First-principles data

We ran r²SCAN on LuGaNb2O8 (Cm) (remark: doubtful) and found that its hole eff. mass (directional harmonic avg.) is 2.808 m_0. When VS₂IBr (P1̄) is calculated with r2SCAN+D3(BJ)-ATM (remark: doubtful), the hole eff. mass (directional harmonic avg.) is 2.571 m_0. When NbPtIn (F-43m) is calculated with r²SCAN, the hole eff. mass (directional harmonic avg.) is 0.216 m_0. We ran GGA-PBEsol on SrLa2ZrO6 (R3) and found that its hole eff. mass (directional harmonic avg.) is 2.086 m_0, its VRH shear modulus G is 47.33 GPa, its E_VRH is 124.2 GPa, its elastic stiffness constant C11 is 222.8 GPa and its elastic stiffness constant C12 is 121.0 GPa. We ran BEEF-vdW on In₂GaAl₃P₆ (C222) and found that its hole eff. mass (directional harmonic avg.) is 0.288 m_0. When ZnSiN₂ (R3̄m) is calculated with r²SCAN, the hole eff. mass (directional harmonic avg.) is 0.668 m_0. We ran WC on NaScSSe (P3m1) (remark: doubtful) and found that its hole eff. mass (directional harmonic avg.) is 0.435 m_0. When CdAt₃ (C2) is calculated with TM, the hole eff. mass (directional harmonic avg.) is 0.888 m_0. We ran HSE12 on ordered Ba₀.₅Sr₀.₅ICl (R3m) and found that its hole eff. mass (directional harmonic avg.) is 1.073 m_0 and its highest phonon frequency at q = 0 for the cell used in the calculation is 149.5 1/cm. When Ca₃MgAsSe₂Cl (Immm) is calculated with r²SCAN, the hole eff. mass (directional harmonic avg.) is 0.613 m_0, the highest phonon frequency at q = 0 for the cell used in the calculation is 237.8 1/cm and the mixing enthalpy with respect to I4/mmm Ca₄AsSe₂Cl and I4/mmm Mg₄AsSe₂Cl is 34.57 meV/atom. We ran DFT-LDA on ScHOSe (P2₁/m) and found that its hole eff. mass (directional harmonic avg.) is 0.634 m_0. When ordered BaGaAlSe₂.₅S₁.₅ (P1) is calculated with r²SCAN, the hole eff. mass (directional harmonic avg.) is 0.711 m_0, the highest phonon frequency at q = 0 for the cell used in the calculation is 455.9 1/cm and the mixing enthalpy with respect to P4/nbm BaGaAlS₄ and P4/nbm BaGaAlSe₄ is 5.529 meV/atom. We ran GGA-PBEsol on RbCdTlCl6 (P312) (remark: doubtful) and found that its hole eff. mass (directional harmonic avg.) is 5.189 m_0. We ran r²SCAN on ordered BeHg₀.₅Zn₁.₅Te₃ (P3m1) and found that its hole eff. mass (directional harmonic avg.) is 0.318 m_0. We ran DFT-LDA on BaGeTe₂ (R3̄m) and found that its hole eff. mass (directional harmonic avg.) is 0.395 m_0. When AuCuAl₂O₄ (P6̄m2) is calculated with TASK, the hole eff. mass (directional harmonic avg.) is 0.480 m_0.